compound, system, method, remark, "incorporation energy of ½N2 into the O vacancy (initial charge 0, final charge -1, Fermi energy at the CBM, negative if exothermic) [eV]", "incorporation energy of ½N2 into the O vacancy (initial charge +2, final charge -1, Fermi energy at the CBM, negative if exothermic) [eV]"
N on O's site in amorphous InGaZnO4 of low density (5.24 g/cm³), "at an O site originally bonded to Ga at 1.83 Å, Zn at 1.98 Å, In at 2.05 Å", HSE06, "a learned potential made the glass; not checked against measurements, and a related check on crystals missed; one site in one model", 0.75, -0.40